DFT results

Compound, Space group, Functional, Result
Li2CrTc3O8, "R3m, rhombohedral", r2SCAN+U, electron mass (in the ab plane) 5.0 m_e; electron mass (along c) 2.5 m_e
C14H14CdN2O5, P-1, r2SCAN+rVV10, electron mass (at 5° from a) 2.9 m_e; electron mass (at 12° from b) 14 m_e
CuAl2AsSe2, I-4m2, r²SCAN, electron mass (in the ab plane) 0.20 m_e; electron mass (along c) 0.39 m_e
Ca3Ti2O7, "I4/mmm, tetragonal", r²SCAN, electron mass (in the ab plane) 0.43 m_e
Sr2Cr2OSe2F2, "I4/mmm, tetragonal", r²SCAN, electron mass (in the ab plane) 0.57 m_e
Zr3Ni4Sb2As2, "I-42m, tetragonal", r²SCAN, electron mass (in the ab plane) 0.43 m_e; electron mass (along c) 1.2 m_e
CsTlBr2, "R-3m, rhombohedral", r2SCAN+rVV10, electron mass (in the ab plane) 0.41 m_e; electron mass (along c) 0.71 m_e
C18H26MgN8O10S2, "P-1, triclinic", r2SCAN+rVV10, electron mass (at 15° from the normal to the ac plane) 2.6 m_e; electron mass (at 15° from a) 5.3 m_e
C8H24Cl2N2Si4, "P2_1/c, monoclinic", r2SCAN+rVV10, electron mass (at 17° from [10−1]) 0.51 m_e; electron mass (along b) 0.57 m_e; electron mass (at 18° from [101]) 0.61 m_e
UGeMoO6, "P4_2nm, tetragonal", r2SCAN+U, electron mass (in the ab plane) 1.8 m_e; electron mass (along c) 5.7 m_e
Pb2FePaO8, "Cmmm, orthorhombic", r²SCAN, electron mass (along c) 0.54 m_e; electron mass (along a) 0.54 m_e; electron mass (along b) 1.1 m_e
NaN2HO6, "C2/c, monoclinic", r²SCAN, electron mass (along b) 10 m_e; electron mass (at 8° from c) 19 m_e; electron mass (at 8° from the normal to the bc plane) 43 m_e
Cs2LiNp3S8, P1, r2SCAN+rVV10, electron mass (at 7° from a) 1.2 m_e; electron mass (at 12° from the normal to the ac plane) 7.4 m_e
C2H14CuF8N2O4V2, P-1, r2SCAN+U+rVV10, electron mass (at 7° from a) 9.0 m_e; electron mass (at 8° from the normal to the ab plane) 34 m_e
K3IrF8, I4/mmm, r²SCAN, electron mass (in the ab plane) 19 m_e; electron mass (along c) 44 m_e
Li10Zn4O9, P42/nmc, r²SCAN, electron mass (in the ab plane) 0.59 m_e; electron mass (along c) 0.49 m_e
Rb2CaThO4, "P2/m, monoclinic", r²SCAN, electron mass (at 3° from [101]) 0.54 m_e; electron mass (along b) 0.57 m_e; electron mass (at 3° from [10−1]) 1.3 m_e
NaBiCd2Cl8, "P2/m, monoclinic", r2SCAN+rVV10, electron mass (along [101]) 0.27 m_e; electron mass (along b) 1.6 m_e; electron mass (at 4° from [10−1]) 3.3 m_e
CsRb2At3, "P-3m1, trigonal", r2SCAN+rVV10, electron mass (in the ab plane) 0.30 m_e; electron mass (along c) 0.29 m_e
CuCrAsO6, P42nm, r2SCAN+U, electron mass (in the ab plane) 0.91 m_e; electron mass (along c) 3.9 m_e
C10H8O4, "P-1, triclinic", r2SCAN+rVV10, electron mass (at 20° from c) 1.5 m_e; electron mass (at 5° from [110]) 2.9 m_e; electron mass (at 24° from [1−10]) 4.1 m_e
KZn(BH4)3, "R3, rhombohedral", r²SCAN, electron mass (in the ab plane) 1.2 m_e; electron mass (along c) 0.90 m_e
C6H11Cl2N3O10, P-1, r2SCAN+rVV10, electron mass (at 2° from b) 6.7 m_e
BeAsBr, "Cmcm, orthorhombic", r2SCAN+rVV10, electron mass (along c) 0.12 m_e; electron mass (along a) 0.81 m_e; electron mass (along b) 0.87 m_e